First-principles data

| compound | case | method | remark | thermochemical threshold energy at 0 K [eV] |
|---|---|---|---|---|
| gas-phase dissociative electron attachment e⁻ + Al(Me-amd) → Al⁻ + Me-amd | Me-amd: N,N'-dimethylacetamidinato | ωB97M-V//ωB97X-D3(BJ) | not checked against measurements | 4.09 |